{"formula": "YNb0.35Ta0.65O4", "sg": "C2/c, no. 15", "case": "randomly mixed alloy", "xc": "r2SCAN", "mean nearest-neighbour Nb–O distance [Å]": 1.89, "mean nearest-neighbour Ta–O distance [Å]": 1.90}
{"formula": "cubic Y2O3", "sg": "Ia-3", "case": "Y vacancy", "xc": "HSE06", "remark": "the host may rearrange around v_Y(+2); the host may rearrange around v_Y(+1); a lower state of v_Y(+2) may be missing", "charge-state transition level (2+/1+) referenced to the VBM [eV]": 0.68, "charge-state transition level (2+/1+) under the CBM [eV]": 4.98}
{"formula": "Be2 Mg1 S3", "sg": "Cc, no. 9", "case": "(010) surface, outermost layer MgBeS, subsurface S, from the bulk band edges", "xc": "r2SCAN", "ionisation energy [eV]": 6.29}
{"formula": "bavsiite (BaVSi2O7)", "xc": "r2SCAN+U", "total magnetic moment per atom [μ_B/atom]": 0.00}
{"formula": "InNbO4", "sg": "P2/c", "case": "Nb on In's site", "xc": "HSE06", "ZPL energy for hole capture by the +1 charge state [eV]": 3.58, "relaxation energy for hole capture in charge state +1 [eV]": 0.95, "average phonon energy ⟨ħω⟩ for hole trapping at a defect of charge +1 [meV]": 84, "Huang–Rhys factor S (lower bound, hole capture, q = +1)": 11.4, "classical nonradiative hole-trapping barrier (defect charge +1 before capture) [eV]": 1.82, "Eem (radiative h⁺ capture, initial charge +1) [eV]": 2.63}
{"formula": "Ag2 Ga2 S3 Se1", "sg": "C2, no. 5", "case": "V_S defect, Wyck. 4c, x/a = 0.25, y/b = 0.23, z/c = 0.29", "xc": "r2SCAN with HSE06 band edges", "ZPL energy for hole capture by the -1 charge state [eV]": 1.64, "relaxation energy for hole capture in charge state -1 [eV]": 0.26, "average phonon energy ⟨ħω⟩ for hole trapping at a defect of charge -1 [meV]": 24, "Huang–Rhys factor S (lower bound, hole capture, q = -1)": 10.8, "classical nonradiative hole-trapping barrier (defect charge -1 before capture) [eV]": 1.79, "Eem (radiative h⁺ capture, initial charge -1) [eV]": 1.37}
{"formula": "B6 Ba2 Mn1 O12", "sg": "R-3, no. 148", "case": "(01-15) surface, outermost layer O, subsurface O, O and B, from the bulk band edges", "xc": "HSE06", "ionisation energy [eV]": 5.83}
{"formula": "NZP-type rubidium zirconium phosphate", "case": "Er_Zr defect", "xc": "r2SCAN with HSE06 band edges", "remark": "further charges may be stable; 4f levels left out", "charge-state transition level (0/1-) referenced to the VBM [eV]": 1.49, "charge-state transition level (0/1-) under the CBM [eV]": 4.83}
{"formula": "O3 Os1 Sr1", "sg": "Pnma, no. 62", "case": "(010) surface, outermost layer SrO, subsurface O and, on the other side, outermost layer O, subsurface Os", "xc": "r2SCAN", "γ_avg [J/m²]": 1.35, "directionally averaged mean tensile surface stress f [N/m]": 4.4}
{"formula": "β-magnesium molybdate", "case": "V_O defect, Wyckoff 8j, x = 0.14, y = 0.36, z = 0.61", "xc": "r2SCAN with HSE06 band edges", "charge-state transition level (2+/1+) referenced to the VBM [eV]": 2.81, "charge-state transition level (2+/1+) under the CBM [eV]": 2.39, "charge-state transition level (1+/0) referenced to the VBM [eV]": 3.47, "charge-state transition level (1+/0) under the CBM [eV]": 1.72}
{"formula": "Ge1 N1 Te1", "sg": "C2/m, no. 12", "case": "(023) surface, outermost layer a half layer of Te, subsurface Ge, from the bulk band edges", "xc": "r2SCAN+rVV10", "ionisation energy [eV]": 4.30}
{"formula": "Au2 O4 Sr1", "sg": "I4_1/a, no. 88", "case": "F_O defect", "xc": "HSE06", "charge-state transition level (1+/0) referenced to the VBM [eV]": 1.87, "charge-state transition level (1+/0) under the CBM [eV]": 1.39}
{"formula": "Li0.25Ag0.75TaO3", "sg": "R3c, no. 161", "case": "randomly mixed alloy", "xc": "r2SCAN", "heat of mixing [meV atom⁻¹]": 16.9, "alloy interaction parameter [eV per shared site]": 0.450, "crystallographic density Dx [g/cm3]": 8.69, "excess volume relative to Vegard's law [%]": 1.7}
{"formula": "Ba2AgGa3Al4", "sg": "P-4m2", "case": "neutral Ba vacancy, Ba-rich", "xc": "r2SCAN", "defect formation enthalpy ΔHf [eV]": 3.34}
{"formula": "Cu1 O7 Sr1 V2", "sg": "Pnma, no. 62", "case": "(101) surface, outermost layer 2 O, subsurface Cu (out of CuV), V (out of CuV), 2 O and 2 O", "xc": "r2SCAN", "local moment on the copper atoms nearest the surface [μ_B]": 0.59}
{"formula": "IGZO", "sg": "R3m, no. 160", "case": "Au_Zn defect", "xc": "r2SCAN with HSE06 band edges", "ZPL energy for hole capture by the 0 charge state [eV]": 2.04, "relaxation energy for hole capture in charge state 0 [eV]": 0.90, "average phonon energy ⟨ħω⟩ for hole trapping at a defect of charge 0 [meV]": 51, "classical nonradiative hole-trapping barrier (defect charge 0 before capture) [eV]": 0.36, "Eem (radiative h⁺ capture, initial charge 0) [eV]": 1.14, "emission linewidth at 300 K for hole capture by the 0 charge state [eV]": 0.58}